DFT results

1. Hf₂ZnIn (P4/mmm): DFT-r2SCAN permittivity at 633 nm (ε1) 0.16, permittivity at 633 nm (ε2) 16